According to SevenNet-l3i5 (machine-learned potential), HfPtZn (space group Cmcm, #63) has an isotropic shear modulus μ (Hill approximation) of 36.87 GPa, a VRH-averaged elastic modulus E of 101.7 GPa, a Voigt-Reuss-Hill Poisson ratio ν$_{VRH}$ of 0.379, a longitudinal wave speed c$_L$ in a polycrystal of 3.671 km/s, a transverse elastic wave velocity in the polycrystal of 1.621 km/s and an elastic Debye temperature θ$_D$ of 210.6 K. According to MACE-MPA-0 (machine-learned potential), Au$_2$SiS$_3$ (space group Cmc2$_1$, #36) has an isotropic shear modulus μ (Hill approximation) of 12.51 GPa, a VRH-averaged elastic modulus E of 28.70 GPa, a Voigt-Reuss-Hill Poisson ratio ν$_{VRH}$ of 0.147, a longitudinal wave speed c$_L$ in a polycrystal of 2.232 km/s, a transverse elastic wave velocity in the polycrystal of 1.436 km/s and an elastic Debye temperature θ$_D$ of 163.6 K. At the PET-OMAD-S (machine-learned potential) level, HgZn$_3$Te$_2$S$_2$ (space group Cm, #8) shows an isotropic shear modulus μ (Hill approximation) of 22.82 GPa, a VRH-averaged elastic modulus E of 60.24 GPa, a highest zone-center phonon frequency of the computed cell of 260.4 1/cm, an alloy formation enthalpy from the Cm parent compounds HgZn$_3$S$_4$ and HgZn$_3$Te$_4$ of 65.23 meV per atom, a Voigt-Reuss-Hill Poisson ratio ν$_{VRH}$ of 0.320 and a longitudinal wave speed c$_L$ in a polycrystal of 3.795 km/s. At the PBEsol level, Rb$_4$SeTe (space group R$\bar{3}$m, #166) shows an isotropic shear modulus μ (Hill approximation) of 6.13 GPa, a VRH-averaged elastic modulus E of 16.04 GPa, an elastic modulus C$_{11}$ of 21.54 GPa, an elastic modulus C$_{12}$ of 9.94 GPa and an elastic modulus C$_{13}$ of 10.27 GPa. According to SevenNet-l3i5 (machine-learned potential), SrCuIn2Ge (space group I4mm) has an isotropic shear modulus μ (Hill approximation) of 12.87 GPa, a VRH-averaged elastic modulus E of 35.42 GPa, an elastic modulus C$_{11}$ of 67.39 GPa, an elastic modulus C$_{12}$ of 31.14 GPa, an elastic modulus C$_{13}$ of 39.45 GPa and an elastic modulus C$_{33}$ of 78.04 GPa. At the PBEsol level, Hg2GeSiAs4 (space group I-4) shows an isotropic shear modulus μ (Hill approximation) of 30.48 GPa, a VRH-averaged elastic modulus E of 78.89 GPa, an elastic modulus C$_{11}$ of 93.32 GPa, an elastic modulus C$_{12}$ of 49.73 GPa, an elastic modulus C$_{13}$ of 51.17 GPa and an elastic modulus C$_{33}$ of 84.92 GPa. At the PET-OMAD-S (machine-learned potential) level, CaAuAgIn (space group F$\bar{4}$3m, #216) shows an isotropic shear modulus μ (Hill approximation) of 21.05 GPa, a VRH-averaged elastic modulus E of 57.31 GPa, an elastic modulus C$_{11}$ of 84.20 GPa, an elastic modulus C$_{12}$ of 61.39 GPa, an elastic modulus C$_{44}$ of 31.68 GPa and a Voigt-Reuss-Hill Poisson ratio ν$_{VRH}$ of 0.362. At the vdW-DF2 level, CuIn$_2$AsTe$_2$ (space group I$\bar{4}$m2, #119) shows an isotropic shear modulus μ (Hill approximation) of 16.22 GPa, a VRH-averaged elastic modulus E of 41.93 GPa, an elastic modulus C$_{11}$ of 57.66 GPa, an elastic modulus C$_{12}$ of 16.71 GPa, an elastic modulus C$_{13}$ of 26.66 GPa and an elastic modulus C$_{33}$ of 48.07 GPa. At the PET-OMAD-S (machine-learned potential) level, Rb$_2$ZnSiTe$_4$ (space group I$\bar{4}$2m, #121) shows an isotropic shear modulus μ (Hill approximation) of 11.48 GPa, a VRH-averaged elastic modulus E of 28.75 GPa, an elastic modulus C$_{11}$ of 33.23 GPa, an elastic modulus C$_{12}$ of 12.16 GPa, an elastic modulus C$_{13}$ of 8.00 GPa and an elastic modulus C$_{33}$ of 53.52 GPa. At the PET-OMAD-S (machine-learned potential) level, Sc$_4$S$_2$TeSeH$_4$ (space group C2/m, #12) shows an isotropic shear modulus μ (Hill approximation) of 68.20 GPa, a VRH-averaged elastic modulus E of 167.1 GPa, a Voigt-Reuss-Hill Poisson ratio ν$_{VRH}$ of 0.225, a longitudinal wave speed c$_L$ in a polycrystal of 6.431 km/s, a transverse elastic wave velocity in the polycrystal of 3.831 km/s and an elastic Debye temperature θ$_D$ of 529.8 K. At the Stillinger-Weber (force field) level, Cd$_5$S$_3$SeTe (space group Imm2, #44) shows an isotropic shear modulus μ (Hill approximation) of 32.44 GPa, a VRH-averaged elastic modulus E of 81.34 GPa, a Voigt-Reuss-Hill Poisson ratio ν$_{VRH}$ of 0.254, a longitudinal wave speed c$_L$ in a polycrystal of 4.303 km/s, a transverse elastic wave velocity in the polycrystal of 2.472 km/s and an elastic Debye temperature θ$_D$ of 272.3 K. At the r2SCAN level, lanthanum chromate(V) (LaCrO4) (space group I4_1/a, no. 88) shows an isotropic shear modulus μ (Hill approximation) of 44.46 GPa, a VRH-averaged elastic modulus E of 120.2 GPa, a highest zone-center phonon frequency of the computed cell of 837.2 1/cm, a largest single-site spin moment (m$_{max}$) of 0.830 μ_B, a Voigt-Reuss-Hill Poisson ratio ν$_{VRH}$ of 0.352 and a longitudinal wave speed c$_L$ in a polycrystal of 6.075 km/s. According to PET-OMat-S (machine-learned potential), CsScSTe (space group R3m, #160) has an isotropic shear modulus μ (Hill approximation) of 21.47 GPa, a VRH-averaged elastic modulus E of 53.67 GPa, an elastic modulus C$_{11}$ of 62.53 GPa, an elastic modulus C$_{12}$ of 19.39 GPa, an elastic modulus C$_{13}$ of 20.63 GPa and an elastic modulus C$_{33}$ of 76.77 GPa. At the SevenNet-l3i5 (machine-learned potential) level, MnAl$_2$S$_2$Se$_2$ (space group P1, #1) shows an isotropic shear modulus μ (Hill approximation) of 19.45 GPa, a VRH-averaged elastic modulus E of 49.86 GPa, a Voigt-Reuss-Hill Poisson ratio ν$_{VRH}$ of 0.282, a longitudinal wave speed c$_L$ in a polycrystal of 4.406 km/s, a transverse elastic wave velocity in the polycrystal of 2.428 km/s and an elastic Debye temperature θ$_D$ of 280.1 K. At the PBEsol level, Sc$_2$Al$_3$N$_5$ (space group Imm2, #44) shows an isotropic shear modulus μ (Hill approximation) of 67.32 GPa, a VRH-averaged elastic modulus E of 178.2 GPa, a Voigt-Reuss-Hill Poisson ratio ν$_{VRH}$ of 0.324, a longitudinal wave speed c$_L$ in a polycrystal of 8.738 km/s and a transverse elastic wave velocity in the polycrystal of 4.463 km/s. According to PBEsol, ReAlPb (space group I4mm, #107) has an isotropic shear modulus μ (Hill approximation) of 95.42 GPa, a VRH-averaged elastic modulus E of 233.1 GPa, an elastic modulus C$_{11}$ of 272.2 GPa, an elastic modulus C$_{12}$ of 107.7 GPa, an elastic modulus C$_{13}$ of 86.21 GPa and an elastic modulus C$_{33}$ of 182.2 GPa. According to PBEsol, wolframite-type MgMoO$_4$ (space group P2/c, #13) has an isotropic shear modulus μ (Hill approximation) of 38.41 GPa, a VRH-averaged elastic modulus E of 105.4 GPa, a Voigt-Reuss-Hill Poisson ratio ν$_{VRH}$ of 0.372, a longitudinal wave speed c$_L$ in a polycrystal of 6.336 km/s and a transverse elastic wave velocity in the polycrystal of 2.861 km/s. According to PET-OMat-S (machine-learned potential), CuSc$_4$C$_2$S (space group P$\bar{6}$m2, #187) has an isotropic shear modulus μ (Hill approximation) of 48.83 GPa, a VRH-averaged elastic modulus E of 125.4 GPa, an elastic modulus C$_{11}$ of 192.4 GPa, an elastic modulus C$_{12}$ of 62.61 GPa, an elastic modulus C$_{13}$ of 57.84 GPa and an elastic modulus C$_{33}$ of 141.4 GPa. According to PBEsol, SnGe$_3$Si$_6$ (space group R3m, #160) has an isotropic shear modulus μ (Hill approximation) of 46.93 GPa, a VRH-averaged elastic modulus E of 117.0 GPa, an elastic modulus C$_{11}$ of 141.3 GPa, an elastic modulus C$_{12}$ of 48.84 GPa, an elastic modulus C$_{13}$ of 36.94 GPa and an elastic modulus C$_{33}$ of 163.4 GPa. At the PBEsol level, SrCa$_2$NSb (space group P4/mmm, #123) shows an isotropic shear modulus μ (Hill approximation) of 48.23 GPa, a VRH-averaged elastic modulus E of 113.2 GPa, an elastic modulus C$_{11}$ of 124.3 GPa, an elastic modulus C$_{12}$ of 33.25 GPa and an elastic modulus C$_{13}$ of 19.89 GPa. According to PBEsol, In3GaAl2Sb6 (space group Pmm2) has an isotropic shear modulus μ (Hill approximation) of 24.60 GPa, a VRH-averaged elastic modulus E of 63.01 GPa, a Voigt-Reuss-Hill Poisson ratio ν$_{VRH}$ of 0.281, an empirical-model Hv of 3.715 GPa and a longitudinal wave speed c$_L$ in a polycrystal of 3.928 km/s. According to PET-OMat-S (machine-learned potential), Zr2Zn2Sn (space group Cmmm) has an isotropic shear modulus μ (Hill approximation) of 38.81 GPa, a VRH-averaged elastic modulus E of 102.8 GPa, a Voigt-Reuss-Hill Poisson ratio ν$_{VRH}$ of 0.324, a longitudinal wave speed c$_L$ in a polycrystal of 4.472 km/s, a transverse elastic wave velocity in the polycrystal of 2.280 km/s and an elastic Debye temperature θ$_D$ of 284.0 K. According to PBEsol, CuInSiO$_4$ (space group Imma, #74) has an isotropic shear modulus μ (Hill approximation) of 50.22 GPa, a VRH-averaged elastic modulus E of 134.6 GPa, a Voigt-Reuss-Hill Poisson ratio ν$_{VRH}$ of 0.340, a longitudinal wave speed c$_L$ in a polycrystal of 5.969 km/s and a transverse elastic wave velocity in the polycrystal of 2.939 km/s. At the MACE-MPA-0 (machine-learned potential) level, Pb3Zn2SeSTe3 (space group Cm) shows an isotropic shear modulus μ (Hill approximation) of 7.23 GPa, a VRH-averaged elastic modulus E of 19.06 GPa, a highest zone-center phonon frequency of the computed cell of 285.0 1/cm, an alloy formation enthalpy from the Cm parent compounds Pb$_3$Zn$_2$S$_2$Te$_3$ and Pb$_3$Zn$_2$Se$_2$Te$_3$ of -1.483 meV per atom, a Voigt-Reuss-Hill Poisson ratio ν$_{VRH}$ of 0.318 and a longitudinal wave speed c$_L$ in a polycrystal of 2.087 km/s. At the PET-OMAD-S (machine-learned potential) level, Ba3Mg2Zn (space group P4/mmm) shows an isotropic shear modulus μ (Hill approximation) of 11.99 GPa, a VRH-averaged elastic modulus E of 29.60 GPa, an elastic modulus C$_{11}$ of 26.76 GPa, an elastic modulus C$_{12}$ of 13.01 GPa, an elastic modulus C$_{13}$ of 13.64 GPa and an elastic modulus C$_{33}$ of 34.35 GPa. At the PET-OMAD-S (machine-learned potential) level, SnHfO$_3$ (space group P2$_1$/m, #11) shows an isotropic shear modulus μ (Hill approximation) of 54.11 GPa, a VRH-averaged elastic modulus E of 134.4 GPa, a Voigt-Reuss-Hill Poisson ratio ν$_{VRH}$ of 0.242, a longitudinal wave speed c$_L$ in a polycrystal of 4.435 km/s, a transverse elastic wave velocity in the polycrystal of 2.586 km/s and an elastic Debye temperature θ$_D$ of 352.9 K. According to rVV10, Mo$_4$S$_3$SeTe$_4$ (space group P3m1, #156) has an isotropic shear modulus μ (Hill approximation) of 28.44 GPa, a VRH-averaged elastic modulus E of 71.18 GPa, an elastic modulus C$_{11}$ of 140.0 GPa, an elastic modulus C$_{12}$ of 46.92 GPa, an elastic modulus C$_{13}$ of 14.74 GPa and an elastic modulus C$_{33}$ of 54.80 GPa. At the PET-MAD-S 1.6+D3(BJ) (machine-learned potential) level, AsP$_3$Te$_6$ (space group Cm, #8) shows an isotropic shear modulus μ (Hill approximation) of 18.49 GPa, a VRH-averaged elastic modulus E of 43.88 GPa, a highest zone-center phonon frequency of the computed cell of 299.2 1/cm, an alloy formation enthalpy from the C2/m parent compounds As$_2$Te$_3$ and P$_2$Te$_3$ of -0.259 meV per atom and a Voigt-Reuss-Hill Poisson ratio ν$_{VRH}$ of 0.187. At the PET-MAD-S 1.6 (machine-learned potential) level, HfZn$_3$Ga$_3$ (space group R$\bar{3}$m, #166) shows an isotropic shear modulus μ (Hill approximation) of 46.93 GPa, a VRH-averaged elastic modulus E of 118.6 GPa, an elastic modulus C$_{11}$ of 167.0 GPa, an elastic modulus C$_{12}$ of 53.21 GPa, an elastic modulus C$_{13}$ of 42.36 GPa and an elastic modulus C$_{33}$ of 145.6 GPa. At the PBEsol level, Ti$_2$V$_2$N$_3$ (space group C2/m, #12) shows an isotropic shear modulus μ (Hill approximation) of 136.7 GPa, a VRH-averaged elastic modulus E of 344.0 GPa, a Voigt-Reuss-Hill Poisson ratio ν$_{VRH}$ of 0.259, a longitudinal wave speed c$_L$ in a polycrystal of 8.580 km/s, a transverse elastic wave velocity in the polycrystal of 4.896 km/s and an elastic Debye temperature θ$_D$ of 752.6 K. According to r2SCAN, GaAl$_3$P$_3$As (space group Pmm2, #25) has an isotropic shear modulus μ (Hill approximation) of 51.49 GPa, a VRH-averaged elastic modulus E of 128.9 GPa, a Voigt-Reuss-Hill Poisson ratio ν$_{VRH}$ of 0.252, an empirical-model Hv of 7.775 GPa and a longitudinal wave speed c$_L$ in a polycrystal of 7.019 km/s. According to PET-OMat-S (machine-learned potential), La2PdGa (space group P4/mmm) has an isotropic shear modulus μ (Hill approximation) of 19.92 GPa, a VRH-averaged elastic modulus E of 53.59 GPa, an elastic modulus C$_{11}$ of 87.81 GPa, an elastic modulus C$_{12}$ of 48.75 GPa, an elastic modulus C$_{13}$ of 42.85 GPa and an elastic modulus C$_{33}$ of 77.19 GPa.